Simulation summary

[r2SCAN+rVV10] AgInSeS (space group Cc, No. 9): mean phonon frequency (Ag) = 70 cm-1, mean phonon frequency (In) = 123 cm-1, mean phonon frequency (Se) = 148 cm-1, mean phonon frequency (S) = 251 cm-1
[r²SCAN] NaAg(CN)2 (space group C2/c, No. 15): mean phonon frequency (Na) = 172 cm-1, mean phonon frequency (Ag) = 83 cm-1, mean phonon frequency (C) = 636 cm-1, mean phonon frequency (N) = 523 cm-1
[r²SCAN] calcium orthogermanate (space group Fddd, No. 70): mean phonon frequency (Ca) = 224 cm-1, mean phonon frequency (Ge) = 297 cm-1, mean phonon frequency (O) = 430 cm-1
[r²SCAN] europium iron arsenide (space group I4/mmm, No. 139): mean phonon frequency (Eu) = 73 cm-1, mean phonon frequency (Fe) = 190 cm-1, mean phonon frequency (As) = 161 cm-1